{"formula": "surface-fluorinated α-Al₂O₃(0001), 10.2 F nm⁻²", "case": "ligand transfer F* + AlCl(CH3)2 → CH3* + AlFCl(CH3), which hands CH3 to a top Al atom (originally bonded to 2 O and 2 F; already with 2 CH3 in place of as many F), 1.37 nm^2 surface supercell", "xc": "r2SCAN+rVV10", "remark": "the starting surface has a lower form", "TS Bader partial charge on the reacting F atom [e]": -0.92, "TS Bader partial charge on the reacting C atom [e]": -0.76}